Computed values

When the (010) Cs₂PdBi₂ surface (space group Cmcm) (15.1 Å film) is calculated with HSE06 hybrid DFT, the surface energy is 0.13 J/m2. When Ba₂SrLu₂O₅Te (space group I4/mmm) is calculated with MACE-MPA-0 (machine-learned potential), the bulk modulus is 69 GPa. We ran MACE-MPA-0 (machine-learned potential) on Sr₃In₄Ga₂ (space group C2/m) and found that its lowest optical phonon at the zone centre (negative if imaginary) is 34.64 cm⁻¹. We ran DFT (PBEsol) on the (001) SrLaCo surface (space group Cmcm) (9.8 Å film) and found that its surface energy is 0.58 J/m2. When boron on the phosphorus site (B_P) (next to 3 Mo and 3 W) in TaW₂MoP₄ (space group P3m1) (1 in 16) is calculated with HSE06 hybrid DFT, the density of states within about 0.4 eV of the Fermi level is 0.329 states/eV per atom. We ran OFR2 on MnSn₄Te₂Se₃ (space group Cm) and found that its magnetic moment is 0.50 μB/atom. We ran DFT-LDA on Cs₂Mg₂Zn₆As₃P₃ (space group C2) (remark: doubtful: it includes the strain energy of another functional's geometry) and found that its energy of mixing from CsMgZn3As3 and CsMgZn3P3 in the Pmm2 structure is 3.156 meV/atom. When rhenium on the tungsten site (Re_W) in monoclinic MgWO₄ (1 in 4) is calculated with DD-r²SCANH, the calculated gap between filled and empty levels is 2.831 eV and the net spin moment of the cell is 1 μB. We ran HSE06 hybrid DFT on AgLiCdSiSe₂S₂ (space group P1) and found that its calculated band gap is 2.49 eV. We ran r²SCAN+SOC on a neutral strontium vacancy defect (Vac_Sr) (7-fold site) in Sr₂Ga₃ (space group Cmcm) (50-atom cell) and found that its density of states within about 0.4 eV of the Fermi level is 0.561 states/eV per atom. We ran BEEF-vdW on a free-standing 2D crystal of HfV₂SnS₈ (space group Pm) (1 layer) and found that its cleavage energy is 0.23 J/m2. When a neutral Sc-on-Rh antisite in ScRhCu4 (space group F-43m) (24-atom cell) is calculated with HSE06 hybrid DFT, the density of states within about 0.4 eV of the Fermi level is 0.472 states/eV per atom. We ran SevenNet-0 (machine-learned potential) on Cd₂ZnSSe₂ (space group Cmc2₁) and found that its volume is 26.4 Å³/atom. When the (110) surface of Pd3ZnIn2 (space group P4/mmm) (11.2 Å film) is calculated with HSE06 hybrid DFT (remark: doubtful), the density of states within about 0.2 eV of the Fermi level is 0.307 states/eV per atom. We ran r2SCAN meta-GGA on Co3CuAu5In6 (space group P31m) (middle pair) (remark: doubtful) and found that its net spin moment of the cell is 10.8 μB. When CoGa₂Al₆ (space group Immm) is calculated with HSE06 hybrid DFT, the density of states within about 0.2 eV of the Fermi level is 0.197 states/eV per atom. We ran r²SCAN+SOC on the (101̄0) Y₃AuAl₃Ge₂ surface (space group P6̄2m) (12.1 Å film) (remark: doubtful: it includes the strain energy of another functional's geometry) and found that its surface energy is 1.01 J/m2. When the (110) surface of ZrRuRhGa (space group F-43m) (8.8 Å film) is calculated with DFT (PBEsol), the work function is 4.25 eV. When the (10-10) surface of Mn5Ir (space group P-62m) (7.6 Å film) is calculated with r2SCAN meta-GGA, the calculated band gap is 0.00 eV. We ran SevenNet-0 (machine-learned potential) on the (112̄0) BaReF₆ surface (space group R3̄m) (3.7 Å film) and found that its surface energy is 0.19 J/m2. When the (110) MnFe₂Ge surface (space group F4̄3m) (4.0 Å film) is calculated with r2SCAN meta-GGA, the magnetic moment is 2.37 μB/atom. When the (100) In₃AlSb₄ surface (space group C2/m) (7.0 Å film) is calculated with DFT-LDA (remark: doubtful), the density of states within about 0.2 eV of the Fermi level is 0.310 states/eV per atom. When molybdenum on the zirconium site (Mo_Zr) in ZrPdAg (space group P4/nmm) (1 in 8) is calculated with r2SCAN meta-GGA, the density of states within about 0.4 eV of the Fermi level is 0.465 states/eV per atom. We ran r2SCAN meta-GGA on the (001) surface of Ag2Cu7 (space group Immm) (12.5 Å film) and found that its calculated band gap is 0.00 eV. When the (001) surface of AlSn4 (space group Ccce) (13.2 Å film) is calculated with r2SCAN meta-GGA (remark: doubtful), the density of states within about 0.2 eV of the Fermi level is 0.449 states/eV per atom. When Tl₂SeI₄ (space group I4/mmm) is calculated with PET-MAD-S 1.6 (machine-learned potential), the elastic constant C44 is 5.54 GPa, the Poisson's ratio (Hill average) is 0.260, the longitudinal speed of sound in a polycrystal is 1.956 km/s, the transverse speed of sound in a polycrystal is 1.114 km/s and the elastic Debye temperature is 106.0 K. When the (100) surface of AgZn2BO4 (space group I-42m) (11.8 Å film) is calculated with DFT (PBEsol), the electron affinity is 5.87 eV. We ran DFT (PBEsol) on TiPtO₄ (space group I4₁md) and found that its volume is 10.6 Å³/atom. We ran HISS+SOC on a (101̄0) slab of Ti₂Ge (about 12 Å thick, with W for the outermost Ti) and found that its calculated band gap is 0.00 eV. When the (100) ZrTaN₃ surface (space group Pnma) (8.6 Å film) is calculated with r²SCAN+D3(BJ)-ATM, the surface energy is 1.40 J/m2. When B₂CV₆ (space group R3̄) is calculated with r²SCAN-L, the density of states within about 0.4 eV of the Fermi level is 0.754 states/eV per atom. When CdHg₄ZnS₆ (space group Cm) is calculated with DFT (PBEsol), the volume is 24.1 Å³/atom.